DFT results

With N12, we obtain for a neutral tellurium vacancy defect (Vac$_{\mathrm{Te}}$) (3-fold site) in Ba$_2$NiTe$_4$O$_{10}$Cl$_2$ (P$\bar{1}$, #2) (vs. pure elements, 38 atoms/cell) (remark: doubtful: it includes the strain energy of another functional's geometry) an E$_f$ of 5.8 eV. Calculations on a neutral tellurium vacancy defect (Vac$_{\mathrm{Te}}$) (site 2 of 3) in Ge$_5$Te$_6$ (C2/m, #12) (Ge-rich environment, 33 atoms per supercell) with PET-MAD-S 1.6 (machine-learned potential) (remark: doubtful: it includes the strain energy of another functional's geometry) yield an E$_f$ of 0.3 eV. Calculations on a neutral copper-on-tantalum antisite defect (Cu$_{\mathrm{Ta}}$) in TaCu$_3$Zn$_2$ (P4/mmm, #123) (vs. pure elements, 24 atoms/cell) with GGA-PBEsol (remark: doubtful) yield an E$_f$ of 0.9 eV. With LDA, we obtain for a neutral Al-on-As antisite in Al2PAs (Pca21) (32-atom cell, from the pure elements) (remark: doubtful: it includes the strain energy of another functional's geometry) an E$_f$ of 2.3 eV.